Computed values

Formula & Space group & Method & Remark & Highest-frequency Γ mode without LO–TO splitting [1/cm] \\
\hline
PtPd2V3 & P4/mmm & MACE-MPA-0 (machine-learned potential) & without LO-TO splitting & 236 \\